Calculated properties

the study of adsorption in HSE06 (starting from r²SCAN's structures) gives the (10-10) surface of wurtzite MnTe (P63mc) (slab: large) an E_ads of CO (HSE06) of 0.00 eV.
the study of adsorption in HSE06 (starting from r²SCAN's structures) predicts that a (001)-oriented surface of Na₃CuNb₄O₁₂ (P-1) has an E_ads of CO (HSE06) of -0.92 eV, an E_ads of H₂O (HSE06) of -0.45 eV and a ΔE_ad(CO) − ΔE_ad(H₂O) from hybrid DFT (HSE06) of -0.47 eV.
the study of adsorption in HSE06 (starting from r²SCAN+rVV10's structures) predicts that the (010) surface of ZnMoO4 (P2/c) (slab: large) has an E_ads of CO (HSE06) of -0.18 eV.
the study of adsorption in HSE06 (starting from r²SCAN+rVV10's structures) predicts that a (101)-oriented surface of Na₂HfTe₃ (C2/c) has an E_ads of CO (HSE06) of -0.69 eV.
the study of adsorption in HSE06 (starting from r²SCAN's structures) gives the (110) surface of LiCuZnGeS4 (I-4) an E_ads of CO (HSE06) of -0.64 eV.
the study of adsorption in HSE06 (starting from r²SCAN's structures) gives a (001)-oriented surface of CuGaSnS₄ (I-4) (slab: large) an E_ads of CO (HSE06) of -0.59 eV.
the study of adsorption in HSE06 (starting from r²SCAN's structures) predicts that a (01-12)-oriented surface of Ag₃CrF₆ (R-3c) has an E_ads of CO (HSE06) of -0.68 eV.
the study of adsorption in HSE06 (starting from r²SCAN's structures) gives a (11-20)-oriented surface of ZnAlAsSe (R3m) (slab: large) an E_ads of CO (HSE06) of -0.47 eV.
the study of adsorption in HSE06 (starting from r²SCAN+rVV10's structures) gives a (100)-oriented surface of BeSnP₂ (I-42d) (slab: large) an E_ads of CO (HSE06) of -0.96 eV.
the study of adsorption in HSE06 (starting from r²SCAN's structures) gives a (010)-oriented surface of Li₂BaSrP₂ (Pnnm) (slab: large) an E_ads of CO (HSE06) of -0.54 eV.
the study of adsorption in HSE06 (starting from r²SCAN's structures) gives a (110)-oriented surface of Ni₄OF₆ (P4/mbm) (slab: large) an E_ads of CO (HSE06) of -0.65 eV.
the study of adsorption in HSE06 (starting from r²SCAN's structures) predicts that the (100) surface of MnC2O4·2H2O (C2/c) has an E_ads of CO (HSE06) of -0.09 eV.